DFT results

PBEsol + Boltzmann transport with electron-phonon scattering predicts that Ag2ScAl (space group Fm-3m) (remark: the same calculation in r2SCAN missed its lab check) has a phonon contribution to the electrical resistivity at 295 K of 17.8 micro-ohm cm and an electron mean free path at 295 K, ρλ/ρ_ph of 7.64 nm.

DFT (r2SCAN) gives a Ga atom (bonded to 4 O; 3.42 Å from the defect) at interstitial H (charge -1; as a hydroxyl; nearest metals Ga at 2.5 Å, Ga at 2.7 Å, In at 2.7 Å, Ga at 3.3 Å and Zn at 3.3 Å) in low-density non-crystalline InGaZnO4 (mass density 5.24 g/cm³) (remark: such values missed their lab check; a learned potential made the glass; metals trap two of the electrons, and in HSE06 such forms are almost never as stable as charge +1; includes a lasting rearrangement of the glass) a C_Q(⁷¹Ga) of 14.9 MHz and an electric field gradient asymmetry parameter of 0.37.

hybrid DFT (HSE06) predicts that a hydrogen interstitial defect in 2H-MoSe2 (remark: a charge may not be stable; not checked against measurements) has a lowest charge state that is stable of -1 e.

rev-vdW-DF2 predicts that free-standing single layer of 1T-HfSe2 with one adsorbed fluorine atom (remark: depends on the cell's size; not checked against measurements) has a formation enthalpy of the neutral defect with respect to F2(g) of -2.40 eV.

PBEsol + Boltzmann transport with a constant mean free path predicts that SrNiIn4 (space group Cmcm) (r2SCAN structure, axes a < c < b) (remark: not checked against measurements) has a Δρ_⊥/ρ_0 (orbital, averaged over three axes, Bλ = 100 T·nm) of 4.0 %, a Δρ_⊥/ρ_0 (orbital, averaged over three axes, Bλ = 1000 T·nm) of 73 %, an orbital Δρ_∥/ρ_0 averaged over three axes at Bℓ = 100 T·nm of 1.8 % and an orbital Δρ_∥/ρ_0 averaged over three axes at Bℓ = 1000 T·nm of 23 %.

rev-vdW-DF2 predicts that rock-salt HfN (space group Fm-3m) (remark: not checked against measurements) has an enthalpy of formation at 298 K from solid Hf and N2 gas at 1 bar (harmonic approximation) of -1.852 eV atom⁻¹.

r2SCAN-D4//ωB97X-D3(BJ) predicts that the gas-phase dissociation Ru(acac)(CO)2 → Ru(CO)2 + acac (acac: acetylacetonato) (remark: not checked against measurements) has a D_0 of 4.44 eV.

harmonic transition-state theory on r2SCAN+rVV10//rev-vdW-DF2 predicts that the reaction CuO(dmap)* → Cu(dmap)* + O* on Cu(111) (dmap: 1-dimethylamino-2-propoxide) (remark: the same calculation in rev-vdW-DF2 missed its lab check on barriers; the saddle has no imaginary mode on a rigid slab) has a lg(k_fwd/s⁻¹) at 200 °C of 9.1, a lg(k_fwd/s⁻¹) at 300 °C of 9.7, a lg(k_fwd/s⁻¹) at 400 °C of 10.1 and a 300 °C reverse rate constant per site at unit coverages, log10(k/s⁻¹) of 11.5.

r2SCAN+rVV10 gives single-layer SnTe with the SnS-type structure (uniform polarization reversal at fixed lattice, at the transition state) (remark: not checked against measurements) a distance from 5-fold coordinated tin to the nearest tellurium atom of 2.89 Å and a largest Sn-Te separation within the 5-atom coordination shell of Sn of 3.34 Å.

r2SCAN+rVV10 gives the etch step *Al + *NH2 + HF(g) + NH3(g) → *Al-F + NH3(g) + NH3(g) (HF turning NH2 into NH3, with NH3 as the proton's relay) on slab of AlN(0001) with NH3 on one quarter of the topmost Al atoms and NH2 on all the others (1.00 nm² cell) (remark: the polar slab has an unscreened field) an Al–F distance of the newly created bond at the product geometry of 1.72 Å.

r2SCAN+rVV10//rev-vdW-DF2 gives the reaction MoO(OH)* + H* → MoO* + H2O* on the Mo(110) surface (remark: the same calculation in rev-vdW-DF2 missed its lab check; the saddle is only one stage's, and another may be higher; DFT didn't follow the whole path) a barrier height from the separately adsorbed reactants of 1.96 eV.

DFT (r2SCAN) predicts that a silver interstitial defect in monoclinic HfO2 (in its lowest form at each charge) (remark: not checked against measurements) has a (+3/+2) level relative to the valence band maximum of 0.53 eV, a ∂(ε(+3/+2) − E_VBM)/∂P of -3 meV/GPa and a rate of change with pressure of E_C − E_T for the (+3/+2) level of 8 meV/GPa.

r2SCAN+rVV10 gives an O atom (in C3H6O; bonded to C, and to Si of the surface) of reacted acetone (inserted into a surface Si-O bond) on dehydrated amorphous SiO2 surface exposing strained silicon atoms and bearing 1.4 free OH groups per square nanometer (coverage 0.69 per nm²) (remark: one small patch, and a learned potential made the glass; the surface is metastable, as it has a lower form; other products may be lower) a d_O-C of 1.44 Å, a d(O–Si_surf) of 1.62 Å and a z − z(top heavy atom of the adsorbate-free surface) of -1.8 Å.

DFT (PBEsol) gives a superlattice of alternating rutile TiO2 and HfO2 layers in the (101) orientation (1 and 1 cation planes in turn, stress-free, space group Pc, the ideal rutile cell's axes, single domain at 0 K and fixed strain) (remark: the same calculation in r2SCAN+rVV10 missed its lab check; the cell is polar, so this may be a frozen ferroelectric's response; undoped rutile TiO2 comes out much too soft) an avg. static dielectric constant κ of 43.3, an ε_⊥(ω = 0) normal to the layers of 51.7, a static ε_r (E ∥ a) of 37.2, a static permittivity ε_b of 43.3 and a zero-frequency relative permittivity for E ∥ c of 49.5.

rev-vdW-DF2 gives loss of one H atom from adsorbed CH3CHC to the surface, forming CH2CHC* and H*, on Al-terminated RuAl(100) (remark: not checked against measurements) a reaction energy relative to isolated adsorbed species, without coadsorbate interactions of -0.05 eV.

HSE06-D3(BJ)//r2SCAN+rVV10 gives the reaction SiH2Cl2(g) → SiHCl2* + H* (dissociative adsorption) at two neighbouring atoms of a step's edge (bare C and bare C) on otherwise hydrogen-covered (0001) face of 4H-SiC with bilayer steps (2.62 nm² cell) (remark: not checked against measurements) an E_ads before reaction (negative = bound) of -0.45 eV and an energy of reaction, from isolated reactants to product of -4.10 eV.

RPBE//r2SCAN+rVV10 gives the etch step (*Si)GeBr3 + Br(g) → *Si• + GeBr4(g) (Br• breaking the last Ge-Si back bond, from the Ge side) on Si(111), with one H on each top Si atom (1.15 nm² cell) (remark: not checked against measurements) a desorption energy of the volatile product of -0.26 eV.

PBE0-D3(BJ)/SMD//B3LYP-D4 predicts that the aqueous cleavage of the Ga-O bond of Ga(OH)2(H2O)-OSi(OH)3 (a cluster model of a silicate of Ga) by OH⁻ (3 further explicit waters, etchant at 1 mol/L, hydrolysis) (remark: this method missed its lab check; the change with temperature is unreliable; the metal has fewer neighbors than in many solids, so may react far more easily than its film; the metal may hold too few waters; ωB97M-V's barriers on metals are below measured ones; forms with a further bridge, which can be much lower, were left out) has a log10 of the reaction rate per bond in 1/s from the Eyring equation at 80 °C with 1 M etchant of 3.7.

r2SCAN-D4//ωB97X-D3(BJ) gives the gas-phase dissociative electron attachment e⁻ + ZnMe(SiMe3) → ZnMe + SiMe3⁻ (remark: not checked against measurements) a minimum energy thermochemically required for the reaction at 0 K of 2.04 eV.

DFT (r2SCAN) predicts that an indium–hydrogen defect pair (In_Ga–H_i) in β-Ga2O3 (charge +1, at a 6-fold site of Ga, C1 symmetry, local vibrational mode: the 2nd highest of 3, a bend or wag of H across its bond to O) has a mode frequency (harmonic) of 1213 cm^-1, a harmonic frequency calculated in the 80-atom host supercell with one k-point of 1218 cm^-1, a harmonic wavenumber with deuterium substituted for the hydrogen atom of the defect of 880 cm^-1 and a harmonic vibrational frequency with ¹⁸O substituted for ¹⁶O at an O site 1.00 Å from the defect H atom of 1211 cm^-1.

DFT (r2SCAN) gives Al substituting for Cd at the (111) coherent twin boundary in CdTe (space group F-43m) (a rotation twin, charge +1) (remark: not checked against measurements) a dopant segregation energy at the site closest to the fault plane, taken from the side of the polar fault with the lower dopant energy, negative values meaning segregation is favored of 0.013 eV and a dopant segregation energy at the most favorable site near the fault, taken from the side of the polar fault with the lower dopant energy, negative values meaning segregation is favored of -0.003 eV.

rev-vdW-DF2 gives CH4 adsorbate on the aluminum-terminated (001) face of θ-CuAl2 (remark: this method missed its lab check) an adsorption energy, with more negative values meaning stronger binding of -0.12 eV.

LAK on r2SCAN geometries predicts that an In atom (neighbours O at 2.15, 2.19, 2.21, 2.22, 2.36 and 2.40 Å; nearest metal In at 3.22 Å; 3.24 Å from the defect) at interstitial H (charge 0; as H on metal; nearest metals Zn at 1.7 Å, Zn at 1.9 Å, Zn at 2.5 Å, Zn at 3.1 Å and Zn at 3.1 Å) in amorphous ternary oxide containing indium and zinc in a mole ratio of 1 to 1 (remark: a learned potential made the glass; the structure isn't a minimum in HSE06; the isotropic part lacks core polarization; this form is never the stable one in HSE06) has an A_iso(¹¹⁵In) of -26.7 MHz, a weakest principal hyperfine coupling to the indium-115 nucleus of -25.9 MHz, an A_mid(¹¹⁵In) (hyperfine principal value of intermediate magnitude) of -26.6 MHz and a principal value of A(¹¹⁵In) with the largest magnitude of -27.6 MHz.

optB88-vdW//rev-vdW-DF2 predicts that cyclo[CH(SiCl3)CHCHCHCH] adsorbed on Si-terminated ZrSi2(021) (axes c < a < b) (remark: the same calculation in rev-vdW-DF2 missed its lab check) has an adsorption energy, with more negative values meaning stronger binding of -1.53 eV and a formation energy referenced to gas-phase HCl, SiH4, CH4 and H2 of 1.79 eV.